DFT results

one Zr atom on a free-standing 1H-MoSe₂ sheet with a MoSe3 vacancy complex cut from the top side, three Se neighbours of the missing Mo being absent, transition state for permeation through the layer | r2SCAN+rVV10 | structural deformation energy of the sheet 0.91 eV
single Pb atom on S-deficient freestanding monolayer 1H-WS₂, two neighbouring S atoms removed from the top surface, transition state for permeation through the layer | r2SCAN+rVV10 | structural deformation energy of the sheet 7.91 eV
one Ne atom on free-standing monolayer 1H-MoS2 with a vacancy of one Mo and all its six S neighbours, at the penetration transition state | r2SCAN+rVV10 | energy penalty for distortion of the host sheet 0.03 eV | net spin magnetisation 6 Bohr magnetons